Simulation summary

Zn5CN2 (P3) by r2SCAN+rVV10 -> density ρ 6.11 g/cc, formation energy with respect to competing phases 72 meV atom⁻¹, cohesive energy 3.23 eV per atom, DOS at EF 0.12 per eV per atom
VBiSiO6 (P21/c) by r2SCAN+rVV10 -> density ρ 5.40 g/cc, formation energy with respect to competing phases 51 meV atom⁻¹, cohesive energy 5.68 eV per atom
Al3Si (Pmma) by DFT-r2SCAN -> density ρ 2.65 g/cc, formation energy with respect to competing phases 40 meV atom⁻¹, cohesive energy 3.82 eV per atom, DOS at EF 0.29 per eV per atom
Cu5Te2F (P-1) by r2SCAN+rVV10 -> density ρ 7.05 g/cc, formation energy with respect to competing phases 41 meV atom⁻¹, cohesive energy 3.68 eV per atom, DOS at EF 0.23 per eV per atom
Ga2TiO2 (P2/c) by DFT-r2SCAN -> density ρ 5.22 g/cc, formation energy with respect to competing phases 70 meV atom⁻¹, cohesive energy 5.13 eV per atom, DOS at EF 0.27 per eV per atom
Co18Lu13H24 (P4/mmm) by DFT-r2SCAN -> density ρ 9.31 g/cc, formation energy with respect to competing phases 39 meV atom⁻¹, cohesive energy 4.06 eV per atom, DOS at EF 0.35 per eV per atom
MoVTi2Te5 (P-1) by r2SCAN+rVV10 -> density ρ 6.81 g/cc, formation energy with respect to competing phases 136 meV atom⁻¹, cohesive energy 4.26 eV per atom, DOS at EF 0.21 per eV per atom
Zn2Ga3Ge5 (P2/c) by DFT-r2SCAN -> density ρ 5.93 g/cc, formation energy with respect to competing phases 54 meV atom⁻¹, cohesive energy 3.03 eV per atom, DOS at EF 0.17 per eV per atom